When As₂S₃ (C2/m, No. 12) is calculated with r²SCAN+rVV10, the upper limit of the phonon spectrum is 358 1/cm and the maximum longitudinal phonon frequency at the Gamma point is 358 1/cm.
We ran r²SCAN+U on FeLiRb₂F₆ (Fm-3m, No. 225) and found that its vibrational contribution to the free energy at 50 K is 42 meV atom⁻¹, its vibrational contribution to the free energy at 100 K is 40 meV atom⁻¹, its vibrational contribution to the free energy at 200 K is 25 meV atom⁻¹, its vibrational contribution to the free energy at 298 K is 1 meV atom⁻¹, its vibrational contribution to the free energy at 600 K is -115 meV atom⁻¹ and its vibrational contribution to the free energy at 1000 K is -326 meV atom⁻¹.